DFT results

Within PET-OMat-S (machine-learned potential), PtCo$_{7}$Ge$_{7}$Si (space group Cm) is found to have a volume of 13.5 Å³ per atom.